Computed values

We ran DD-PBE0 on HSE06 geometries on a H interstitial defect (H_i) in rutile titania (charge 0, spin 1/2, about C1 symmetry, nucleus: Ti with 6 O at 1.88 to 2.02 Å, 2.83 Å from the atom with the most spin) (remark: hardly checked against measurements for such a metal; much of the isotropic part may be the PAW potential's error; the orbital term is left out, and may be large) and found that its isotropic part of the ⁴⁷Ti hyperfine tensor is 5.55 MHz.
When a Ti interstitial defect (Ti_i) in 4H-carborundum (4H polytype, charge +1, spin 3/2, about C3v symmetry, nucleus: Ti with 6 C at 2.12 to 2.34 Å and 6 Si at 2.22 to 2.47 Å, part of the defect and with the most spin) is calculated with HSE (remark: transition-metal guests' couplings missed their lab check; much of the isotropic part may be the PAW potential's error; the orbital term is left out, and may be large), the isotropic part of the ⁴⁷Ti hyperfine tensor is 18.5 MHz.